| Crystal | Space group | System | Theory | Result |
|---|---|---|---|---|
| C2H6S2 | P212121 | - | r2SCAN+D3(BJ) | largest C–ligand distance in the first coordination shell 1.092 angstrom |
| C32H16O6 | P2_1/c | pressurized to 2 GPa | r2SCAN+D3(BJ) | largest C–ligand distance in the first coordination shell 1.468 angstrom |
| W6Si3C2N | P2 | (001) plane strained biaxially by +1% | r²SCAN | largest C–ligand distance in the first coordination shell 2.208 angstrom |
| C2N2Te2 | P212121 | at 4 GPa | HSE06+D3 | largest C–ligand distance in the first coordination shell 1.159 angstrom; volume strain ε_V -20.18 % |
| C6H16B2Cl4N2 | P-1 | (001) plane strained biaxially by +3% | HSE06+D3 | largest C–ligand distance in the first coordination shell 1.091 angstrom |
| C19H14F6N2 | P-1 | - | HSE06+D3 | largest C–ligand distance in the first coordination shell 1.510 angstrom |
| C5H4N2O2 | P2_1/m | - | r2SCAN+D3(BJ) | largest C–ligand distance in the first coordination shell 1.504 angstrom |
| C6H2F4O2 | P2_1/c | pressurized to 3 GPa | HSE06+D3 | largest C–ligand distance in the first coordination shell 1.382 angstrom; volume strain ε_V -12.87 % |
| CH5NO2 | Pc | pressurized to 4 GPa | HSE06+D3 | largest C–ligand distance in the first coordination shell 1.101 angstrom; volume strain ε_V -14.84 % |
| C6N4 | P2_1/c | (010) plane strained biaxially by +0.8% | r2SCAN+D3(BJ) | largest C–ligand distance in the first coordination shell 1.418 angstrom; strain along the (010) plane normal -0.620 % |
| ordered Si0.75Ge0.25C | Amm2 | pressurized to 3 GPa | HSE06 | largest C–ligand distance in the first coordination shell 1.981 angstrom; volume strain ε_V -1.381 % |
| Sc2W2BC2 | P1 | (001) plane strained biaxially by +0.8% | r²SCAN | largest C–ligand distance in the first coordination shell 2.371 angstrom; strain along the (001) plane normal -0.341 % |